[DFT-r2SCAN] monoclinic HgZnCd3Se4Te (space group Cm): formation energy = -0.62 eV/atom
[DFT-HSE06] BeInAlSeS3 (space group P1): formation energy = -0.96 eV/atom
[DFT-r2SCAN] monoclinic BaSiSe3 (space group C2/m): formation energy = -1.33 eV/atom
[MACE-MPA-0 (machine-learned potential)] trigonal Ag2CaAs2 (space group P-3m1) (remark: doubtful: it relaxed to a cell whose proportions differ from the given one's by over 8%): formation energy = -0.33 eV/atom
[DFT-PBEsol] tetragonal InKF2Cl2 (space group P4/mmm): formation energy = -2.06 eV/atom
[DFT-PBEsol] SrNbNO2 (space group P4mm): formation energy = -2.40 eV/atom
[TPSS] monoclinic GaAlIn2N3As (space group Cm) (remark: doubtful: it includes the strain energy of another functional's geometry): formation energy = -0.16 eV/atom
[DFT (LDA)] trigonal MoSiC2 (space group P3m1): formation energy = 0.18 eV/atom
[optB86b-vdW] monoclinic BiMg2Ag3O6 (space group C2/m): formation energy = -1.43 eV/atom
[DFT-PBEsol] tetragonal TiHfN (space group P4/nmm): formation energy = -1.32 eV/atom
[SevenNet-0 (machine-learned potential)] cubic InPb3O (space group Pm-3m): formation energy = -0.27 eV/atom
[PET-OMat-S (machine-learned potential)] cubic ZnPd2Ni (space group Fm-3m): formation energy = -0.27 eV/atom
[r2SCAN+D3(BJ)-ATM] tetragonal Zn2IrY3 (space group P4/mmm): formation energy = -0.59 eV/atom
[PET-OMat-S (machine-learned potential)] orthorhombic Zr3TaCN3 (space group Pmm2): formation energy = -1.46 eV/atom
[MS-PBEl] orthorhombic AlIn3AsSb3 (space group Amm2): formation energy = -0.16 eV/atom
[DFT-PBEsol] tetragonal Ag2Zn4La (space group I4/mmm): formation energy = -0.25 eV/atom
[DFT-r2SCAN] tetragonal GaAgZn2 (space group P4/mmm): formation energy = 0.05 eV/atom
[DFT-HSE06] rhombohedral Sc2LuN (space group R-3m): formation energy = -0.92 eV/atom
[DFT-PBEsol] Sr2AuP (space group Fm-3m): formation energy = -0.89 eV/atom
[PET-OMat-S (machine-learned potential)] tetragonal Al2InCu3 (space group P4/mmm): formation energy = -0.06 eV/atom
[rev-vdW-DF2] WMoS3Te (space group P3m1): formation energy = -0.72 eV/atom
[DFT-r2SCAN] cubic In2Ti6CN (space group Fm-3m): formation energy = -0.83 eV/atom
[DFT-HSE06] orthorhombic In2Ca3Ge (space group Cmmm): formation energy = -0.51 eV/atom
[r2SCAN+SOC] orthorhombic CaK2Te2 (space group Ibam): formation energy = -1.43 eV/atom